First-principles data

Task: estimate the HSE06 ΔSCF on r²SCAN geometries result for an O atom (neighbours Ga at 1.95 Å (which has 3 O), Ga at 1.96 Å (5 O), In at 2.06 Å (4 O); 2.37 Å from the defect) at an O vacancy (charge 0; the missing O was bonded to 2 In, 1 Ga and 1 Zn; nearest metals Ga at 1.4 Å, In at 2.0 Å, Zn at 2.5 Å, In at 2.7 Å and Zn at 3.2 Å) in am-InGaZnO₄ (remark: not checked against measurements; a learned potential made the glass).
Answer: O 1s core-level shift (CLS) from the mean O binding energy in the pristine film -0.19 eV